DFT results

Task: estimate the optB86b-vdW result for ordered SrPdMnSi0.5Ge1.5 in C2 (remark: doubtful: it includes the strain energy of another functional's geometry).
Answer: enthalpy of formation -0.52 eV per atom

Q: What does r²SCAN give for CuYSrS3 in Cmcm?
A: The computed energy gap is 1.57 eV.

Task: estimate the PBEsol result for Al2GaBAs4 in P3m1 (on the lattice of GaAl2BP4).
Answer: lowest q = 0 optical phonon frequency ν_opt (minus sign if imaginary) 20.80 cm-1

Q: What does BLYP+SOC give for L12 Co3Ti (+2.4% biaxial strain in the (110) plane, other dimensions held)?
A: The magnetic moment per atom is 0.68 μ_B/atom.

Task: estimate the r²SCAN result for Al2VZr in I4/mmm.
Answer: lowest q = 0 optical phonon frequency ν_opt (minus sign if imaginary) 85.68 cm-1, ab-plane electron-phonon resistivity at 300 K 17.17 μΩ cm, e-ph resistivity at 300 K (I ∥ c) 22.16 μΩ cm, λ_e-ph 0.336 and mean free path of electrons at 300 K 8.596 nm

Q: What does PET-MAD-S 1.6+D3(BJ) (machine-learned potential) give for SnCuLa3Se7 in P6_3 (-1.5% uniaxial strain along [11-20])?
A: The lowest q = 0 optical phonon frequency ν_opt (minus sign if imaginary) is 19.95 cm-1.

Q: What does r²SCAN give for NiHfGe2 in P4/nmm?
A: The enthalpy of formation is -0.51 eV per atom.

Q: What does SevenNet-0 (machine-learned potential) give for Zn2Hg4TeSe5 in Cm?
A: The volume per atom is 29.3 A^3/atom.

Q: What does HSE06+D3 give for C3FN in P21/m?
A: The lowest q = 0 optical phonon frequency ν_opt (minus sign if imaginary) is 44.12 cm-1.

Q: What does rVV10 give for MgGe2I6 in C2/m?
A: The lowest q = 0 optical phonon frequency ν_opt (minus sign if imaginary) is 36.08 cm-1.

Q: What does WC give for VGaO4 in C2/m (remark: doubtful)?
A: The orientationally averaged effective hole mass (harmonic average) is 2.190 m₀.

Task: estimate the DSH result for BiAuS2 in R-3m (+0.75% biaxial strain in the (0001) plane).
Answer: computed direct band gap 2.583 eV